Simulation summary

- Mg2Ag (No. 139), Cd at the Mg position, 1 of 18 replaced: TPSS (remark: doubtful: it includes the strain energy of another functional's geometry) substitution energy -0.02 eV
- TiWTe8 (No. 89): PBEsol lattice constant a 6.429 Å, lattice constant c 6.784 Å, density 7.417 g/cm³, mean distance to the nearest neighbour 2.821 Å, shortest distance between two atoms 2.817 Å
- PdSeS (No. 29), (1 0 0) slab, 5.8 Å thick film: PBE (remark: doubtful: it includes the strain energy of another functional's geometry) surface energy 0.34 J/m2
- cubic BaSnO3 (No. 221): PBEsol computed widest gap near the Fermi level 0.715 eV, computed gap between filled and empty levels 0.715 eV [lab value: band gap = 3.1 eV (perovskite)]
- HfZr2Ni3Al3 (No. 38): PBEsol lattice constant a 3.441 Å, lattice constant b 11.81 Å, lattice constant c 6.846 Å, density 7.379 g/cm³, mean distance to the nearest neighbour 2.551 Å, shortest distance between two atoms 2.419 Å
- Li3Sb (No. 221), (1 1 1) slab, 7.1 Å thick film: MACE-MPA-0 (machine-learned potential) surface energy 0.40 J/m2
- ZnO (No. 216): PBEsol computed band gap 0.58 eV [lab value: band gap = 3.27 eV (zinc blende)]
- half-Heusler YPtBi, neutral Pt-on-Y antisite defect, relative to the pure elements, supercell of 24 atoms: PET-OMat-S+D3(BJ) (machine-learned potential) formation energy 4.42 eV